Calculations on a Zn atom (bonded to 4 O at 1.92 to 2.10 Å) in amorphous In-Zn-O with In:Zn = 1:1 (quenched, defect-free, sample ID 1) with LAK on r²SCAN geometries (remark: such values missed their lab check; a learned potential made the glass) yield a quadrupole coupling C_Q of ⁶⁷Zn of -20.3 MHz.
Calculations on Be at an interstitial site (Be(i)) in α-aluminum(III) oxide (R-3c) (at the energy minimum of the migration path) with hybrid DFT (HSE06) (remark: not checked against measurements) yield a relaxation volume (charge +2, Fermi level at the valence band top) of 4.8 Å³ and a relaxation volume (charge +2, Fermi level at the conduction band bottom) of 21.2 Å³.
Calculations on substitutional B on the Al site (B(Al)) in zinc blende aluminum monophosphide (charge state 0, 1×10²⁰ defects per cm³) with PBEsol (partly with r²SCAN force constants) + T-matrix and Boltzmann transport (remark: the same calculation in r2SCAN missed its lab check) yield a lattice thermal conductivity at 300 K (with only the defect's mass change) of 74.7 W/(m K) and a lattice thermal conductivity at 300 K (with only the defect's force-constant change) of 61.9 W/(m K).
Calculations on the reaction Ga* + 3 F* + pyridine(g) → Ga vacancy + GaF3(py)(g) (py = pyridine) at a top Ga atom (originally bonded to 3 F and 2 O) on fluorinated β-Ga2O3(010), with 11.6 F per nm² (1.37 nm² cell) with ωB97M-V//r²SCAN+rVV10 (remark: not checked against measurements; the surface is metastable, as it has a lower form) yield an overall reaction energy per atom removed of 3.11 eV.
Calculations on a Si dangling bond (backed by three C) (charge +1; 1.1 Å into the 4H-SiC from the interface at the Si face (0001) of 4H-SiC; nearest its centre are Si at 0.0 Å, C at 1.8 Å and C at 1.8 Å) in a stack of SiO2 on the {0001} faces of 4H-SiC (structural model 2) with PBEsol on HSE06 geometries (remark: atoms' shifts narrowly missed their lab check; one small model of the interface) yield an initial-state Si 2p binding-energy shift caused by the defect (mean over 3 atoms 3.2 Å from the defect's centre) of 0.51 eV, an initial-state O 1s binding-energy shift caused by the defect (one atom 3.4 Å from the defect's centre) of 0.45 eV, an initial-state C 1s binding-energy shift caused by the defect (one atom 3.6 Å from the defect's centre) of 0.41 eV and an initial-state O 1s binding-energy shift caused by the defect (one atom 3.6 Å from the defect's centre) of 0.41 eV.
Calculations on an In atom (neighbours O at 2.06, 2.09, 2.17 and 2.20 Å; H at 1.94 and 1.97 Å; nearest metal Zn at 3.02 Å; 1.92 Å from the defect) at an O vacancy holding two H (charge 0; as two H on metals; the missing O was bonded to 4 In; nearest metals In at 1.9 Å, In at 2.2 Å, In at 2.4 Å, In at 2.4 Å and Ga at 3.4 Å) in amorphous In-Ga-Zn oxide (In:Ga:Zn = 3:1:2) with HSE06 ΔSCF on r²SCAN geometries (remark: not checked against measurements; a learned potential made the glass) yield a core-level In 3d binding-energy shift (relative to its element's mean in the defect-free film) of -0.07 eV.
With r²SCAN+rVV10, we obtain for InMe3 adsorbed on Si(111), with one CH3 on each top Si atom (molecular adsorbate, areal density 0.87 nm⁻²) a deformation energy of the surface of 0.01 eV, a deformation energy of the adsorbate of 0.01 eV, an interaction energy of the deformed adsorbate and surface of -0.51 eV and a nonlocal dispersion term of the adsorption energy of -0.28 eV.
Calculations on gaseous Fe(O2CH)2 (name: bis(formato)iron) with ωB97X-D3(BJ) yield a Fe-O distance (center to ligand) of 2.077 Å, a smallest O-Fe-O angle of 64 degrees and a largest O-Fe-O angle of 136 degrees.
Calculations on an ordered monolayer of the thiol C11H24S (R-SH → RS* + ½ H2, R = undecyl) on clean copper (111) surface (molecules packed at 4.55 per nm², 1 to a cell) with r²SCAN+rVV10 on rev-vdW-DF2 geometries (remark: not checked against measurements) yield a work function of the uncoated surface of 4.96 eV.
Calculations on the dissociative (e,2e) ionization of gas-phase Ta(OH)4 to OH⁺ and neutral Ta(OH)3 with PBE0-D3(BJ)//ωB97X-D3(BJ) (remark: not checked against measurements) yield a thermochemical threshold energy at 0 K of 17.41 eV.
With r²SCAN+rVV10, we obtain for AlH3(NMe3) adsorbed on bare Ir(111) (coverage 0.98 per nm², intact) (remark: at best metastable, as a reacted form is lower in r2SCAN+rVV10) a shortest bond from adsorbate H to surface Ir of 2.39 Å, a largest change in Al-N bond length on adsorption of 0.035 Å and a largest change in C-H bond length on adsorption of 0.015 Å.
With r²SCAN+rVV10, we obtain for a top Mg atom (originally bonded to 5 O) on clean MgO(100) (lateral cell area of 1.41 nm²) a Bader charge of the Mg atom of 1.74 e and a length of the Mg atom's shortest bond to the surface of 2.08 Å.
Calculations on the reaction Al(py)* + pyridine(g) → Al(py)2* (py = pyridine) at a top Al atom (originally bonded to 4 F and 2 O) on amorphous-phase AlOF (with surface reconstruction, 1.39 nm² surface cell) with HSE06-D3(BJ)//r²SCAN+rVV10 (remark: not checked against measurements; a state may be metastable; crowded by its periodic images; one site of one small amorphous model) yield a reaction energy of the ligand's uptake of 0.63 eV.
With DFT (r2SCAN), we obtain for tetragonal (P42/nmc) HfO2 with La on 6.25% of the cation sites and Nb on 6.25% of the cation sites (clamped to the polar phase's (001) plane at -2% biaxial strain, in its own lowest orientation, one quasi-random Hf28La2Nb2O64 cell) (remark: not checked against measurements; the tetragonal cell is distorted, and is tetragonal only on average) a mean optical permittivity of 4.72.
With B3LYP-D4/C-PCM with 12 explicit outer waters, we obtain for [Ru(C9H6NO)(H2O)4]²⁺(aq) (octahedral, doublet, ligand bound by 1 phenolic O and 1 ring N; ligand, in any protonation state: 8-hydroxyquinolinate) a mean bond length from Ru to the ligand's phenolic O of 1.964 Å, a mean bond length from Ru to the ligand's ring N of 2.039 Å, a mean bond length from Ru to water of 2.095 Å, a number of hydrogen bonds donated to the outer waters of 8 and a number of hydrogen bonds accepted from the outer waters of 3.
Calculations on the (100) surface of Rh2Si (Pnma) (outer planes as cut: Rh/Rh/Si/Si at depths of 0.0/0.7/1.1/1.4 Å, axes: 5.5 × 3.9 × 7.4 Å) with rev-vdW-DF2 (remark: not checked against measurements) yield a work function of 4.7 eV.
With ωB97M-V//ωB97X-D3(BJ), we obtain for gaseous SiMe(SH) (name: methyl(sulfanyl)silicon) (remark: not checked against measurements) a vertical ionization energy of 8.64 eV, an adiabatic ionization energy of 8.23 eV, a vertical electron affinity of 0.21 eV, an adiabatic electron affinity of 0.45 eV and an anion vertical detachment energy of 0.55 eV.
Calculations on Tc on the Hf site in m-HfO<sub>2</sub> (net spin 0 μB at charge +3 and 1 μB at charge +2) with DFT (r2SCAN) (remark: the host itself traps this carrier about as well; this method missed its lab check) yield a transition level above valence band (+3/+2) of 0.04 eV and a transition level below conduction band (+3/+2) of 4.55 eV.
With r²SCAN on r²SCAN+rVV10 geometries, we obtain for a free-standing (100)-oriented anatase TiO2 film (I41/amd, 8 cation layers thick) (2×1 lateral supercell (A = 72 Å²), top and bottom surfaces each carrying 10 H2O) (remark: not checked against measurements; these methods wrongly put other TiO2 phases below rutile) an energy relative to the bulk rutile (P42/mnm) phase and free H2O at 0 K of -302.6 meV per cation and an energy of the crystal that it was cut from relative to the bulk rutile (P42/mnm) phase of -42.5 meV per cation.
Calculations on a single Mo adatom on 4H-SiC(0001), with one H on each top Si atom (surface reaction allowed) with r²SCAN+rVV10 (remark: this method missed its lab check; it reacts with the surface, and a lower structure may well be missing) yield a binding energy against the free atom (positive if bound) of 1.29 eV.
With ωB97M-V//ωB97X-D3(BJ), we obtain for gaseous OsMe (name: methylosmium) (remark: a ground state's spin is unsure) a Os 5d share of the extra electron's orbital in the relaxed anion of 95 % and a root-mean-square radius of the extra electron's orbital in the relaxed anion of 1.3 Å.
With rev-vdW-DF2, we obtain for substitutional Ta at the Zr site 4.3 Å below the Si-terminated ZrSi2(021) surface (axes c < a < b) a height of Ta above the clean surface's top atoms of -4.37 Å, a displacement of Ta from the lattice site of 0.07 Å, a distance from Ta to the nearest Si of 2.67 Å, a Bader charge of Ta of 0.91 e and a largest displacement of a host atom of 0.09 Å.
With DFT (r2SCAN), we obtain for C at the Ir(111)/TaN(0001) coincidence interface with N-terminated WC-type TaN (substituting on the most compressed Ir site, one solute atom per 1.02 nm², matched at 16:13 surface cells, rotated by 13.9°, TaN strained by 2.7% and 2.7%) (remark: not checked against measurements; an idealized interface, with no sites tried inside the TaN; the solute relaxes over 1 Å off that site) a segregation energy from an interstitial site in bulk Ir (negative if bound) of -0.75 eV.
With r²SCAN-D4//ωB97X-D3(BJ), we obtain for gaseous Ga(allyl) (name: (allyl)gallium) (remark: not checked against measurements; more diffuse functions might bind the anion more; the ion is at best metastable) an adiabatic electron affinity (the anion is rearranged) of 0.12 eV and an anion vertical detachment energy (the anion is rearranged) of 0.29 eV.